DFT results

At the PBEsol level, AlBi2O6Ti in R-3, rhombohedral shows a density of states within about 0.2 eV of the Fermi energy of 0.319 states/eV per atom.
According to PBEsol, ordered MgGe0.5Si0.5N2 in P2_1, monoclinic has a ΔE_f of -1.0 eV/atom.
According to PBEsol, the (10-10) surface of NaSnSb in P63mc (7.5 Å film) has a work function φ of 3.6 eV.
At the HSE06@PBE level, a neutral O vacancy (site 4 of 9) in wollastonite (CaSiO3) in P-1 (30-atom cell) shows a calculated widest gap in the density of states around E_F of 4.373 eV and a calculated energy gap between occupied and unoccupied states of 4.373 eV.
At the PBEsol+U level, a calcium-for-sodium substitution in LaNaO6Ti2 in I-42m, tetragonal (1 of 4 replaced) shows a calculated widest gap in the density of states around E_F of 2.460 eV and a calculated energy gap between occupied and unoccupied states of 0.000 eV.
At the PBE level, a nitrogen-for-carbon substitution (site 5 of 5) in ordered Sn0.4Si0.6C in P3m1, trigonal (1 of 15 replaced) shows an a-axis lattice constant of 3.304 Å, a cell parameter along the c axis of 13.51 Å, an avg. dopant–NN distance (4 neighbors) of 2.003 Å and a relative change in volume per atom of -0.199 %.
According to SevenNet-l3i5+D3(BJ) (machine-learned potential), the (0001) surface of β-Si3N4 in P63/m (7.3 Å film) has a γ_surf of 3.1 J m⁻². Experimentally, Si3N4 (phase not stated) has a mean surface energy of 1.8 J/m² (clean powder).
According to r2SCAN, AgTeTl in Pnma, orthorhombic has a calculated VBM–CBM gap of 0.9 eV.